| Compound | Symmetry | Method | Remark | Formation energy [eV/atom] |
|---|---|---|---|---|
| Ba2Ag3Se2Te2 | I4/mmm | DFT-PBEsol | - | -0.71 |
| InAgO | Cmme | r2SCAN+rVV10 | doubtful: it includes the strain energy of another functional's geometry | -0.39 |